V3Nb3Pt2 [R32, No. 155] by r²SCAN -> energy of formation -0.43 eV/atom
CuGa3P2Se2 [P-4m2, No. 115] by PBEsol -> lowest optical phonon at the zone centre (negative if imaginary) 57.22 cm⁻¹, mean lattice thermal conductivity at 300 K 12.16 W/(m K), lattice thermal conductivity across the c axis at 300 K 14.12 W/(m K), lattice thermal conductivity along the c axis at 300 K 8.252 W/(m K), mean lattice thermal conductivity at 300 K with a single isotope of each element 12.45 W/(m K)
LaAu2Zn2B [P4/mmm, No. 123], keeping the LaRh2Zn2B lattice by HSE06 -> density of states within about 0.2 eV of the Fermi level 0.437 states/eV per atom
CuIn3Sb2S2 [P-4m2] by PBEsol -> elastic constant C33 59.47 GPa, elastic constant C44 23.32 GPa, Poisson's ratio (Hill average) 0.347, longitudinal speed of sound in a polycrystal 3.791 km/s, transverse speed of sound in a polycrystal 1.835 km/s, elastic Debye temperature 204.5 K
Y2ScInN4 [Pmmm] by HSE06 (remark: without LO-TO splitting) -> top optical phonon 615 cm-1
Si6CSn3Ge2 [C2, No. 5] by PBEsol -> volume 21.4 Å³/atom
CdScSe2 [P4/mmm, No. 123] by PBEsol -> density of states within about 0.2 eV of the Fermi level 0.484 states/eV per atom, mean Fermi velocity 5.614 10⁵ m/s, shear modulus (Hill average) 25.40 GPa, Young's modulus (Hill average) 68.51 GPa, elastic constant C11 122.6 GPa, elastic constant C12 66.61 GPa
HfZr2SnC4 [P3m1, No. 156] by HLE17 -> mean electron mass 0.62 m_e